| Formula | Case | Theory | Remark | Ga 2p3/2 binding energy (referenced to the vacuum level of the adsorbate-free surface, calibrated to one measured line) [eV] |
|---|---|---|---|---|
| clean β-Ga2O3(010) surface | surface Ga atom (bonded to 3 O, and to F of the adsorbate; 0.1 Å above the adsorbate-free surface's top heavy atom) beside reacted MoF6 (split into F4Mo (on Ga and O) and 2 × F (on Ga)), areal coverage of 0.73 per square nanometer | HSE06 ΔSCF on r²SCAN+rVV10 geometries | its lab check passed, but had no case like this; the surface is metastable, as it has a lower form; its calibration, in a metal, may not carry over; other products may be lower | 1122.71 |
| clean GaN(10-10) surface | surface Ga atom (bonded to 3 N, and to F of the adsorbate; 0.1 Å below the adsorbate-free surface's top heavy atom; Ga-N 1.89 to 1.94 Å, Ga-adsorbate F 1.92 Å) beside intact adsorbed SiF4, areal coverage of 1.01 per square nanometer | r²SCAN ΔSCF on r²SCAN+rVV10 geometries | its lab check passed, but had no case like this; partly dissociated, with a bond stretched by over 18%; its calibration, in a metal, may not carry over | 1122.69 |